We ran HISS on a (001)-oriented surface of tetragonal SrIr4Ga2Ge4 (strontium iridium gallium germanide) (#121) (13.4 Å film) and found that its workfunction is 4.86 eV.

When the (10-11) surface of In8GaSn6 (R-3) (13.6 Å film) is calculated with DFT-LDA, the workfunction is 4.05 eV.

When a (100)-oriented surface of tetragonal HfTiNb2Ge2 (hafnium titanium niobium germanide) (#107) (7.6 Å film) is calculated with r²SCAN, the workfunction is 4.02 eV.

We ran AM05 on the hexagonal Hf2CBi(11-20) surface (#194) (5.1 Å film) and found that its workfunction is 3.61 eV.

We ran HISS on the (010) surface of Sc6Zn5Si (Cmmm) (21.0 Å film) and found that its workfunction is 4.06 eV.

When the (001) surface of MoCo2 (Cmcm) (10.2 Å film) is calculated with HSE (remark: doubtful), the workfunction is 4.72 eV.

When a (10-10)-oriented surface of hexagonal Ca2Pd6Sb3 (calcium palladium antimonide) (#189) (6.6 Å film) is calculated with v2-sregTM, the workfunction is 3.90 eV.

We ran GGA-PBEsol on the (110) surface of MgAg2Zn (Fm-3m) (9.0 Å film) and found that its workfunction is 4.36 eV.

We ran r²SCAN+SOC on a (111)-oriented surface of cubic Y6Al2C (yttrium aluminum carbide) (#225) (11.1 Å film) and found that its workfunction is 3.62 eV.

We ran DFT-LDA on the tetragonal rutile VO2(100) surface (9.1 Å film) (remark: doubtful) and found that its workfunction is 6.12 eV. Measurements on VO2 (P21/c) find a work function of 4.81 eV.

When the hexagonal Zr6SiSb2(10-10) surface (#189) (13.0 Å film) is calculated with vdW-DF2, the workfunction is 3.38 eV.

We ran optB88-vdW on the orthorhombic WSi2C3(100) surface (#44) (7.6 Å film) and found that its workfunction is 4.99 eV.